At the GGA-PBEsol level, the band of the antisymmetric B-Cl stretch of Cl bonded to B (mixed with the skeletal bend at B bonded to two Cl and O; one mode per cell) at the reacting site after the step O-SiMe3* + BCl3 → O-BCl2* + SiMe3Cl (earlier: SiMe3(NMe2) binds at O-H and loses NMe2 as HNMe2) on hydroxylated (101) face of α-cristobalite SiO₂ with 4.9 OH nm⁻² present as single silanols (1.6 nm² surface cell) (remark: not checked against measurements; the product may have lower forms) shows a surface-normal component of the infrared intensity per cell of 160 km/mol.

According to GGA-PBEsol, the band of the Si-H stretch of SiH bonded to three Si (one mode per cell) beside the reacting site before the step SnH4(g) → SnH3* + H* (at two bonded surface atoms (bare Si and bare Si)) on otherwise H-terminated Si(110) (1.3 nm² surface cell) (remark: not checked against measurements) has a surface-normal component of the infrared intensity per cell of 7.9 km/mol.